First-principles data

Al₄RhRu₃ (space group P4/mmm, tetragonal) (33% unlike-species pairs, P4/mmm ordering) was studied in MACE-MPA-0 (machine-learned potential), where its total energy with respect to the Im3̄m-ordered phase equals 5.563 meV per atom.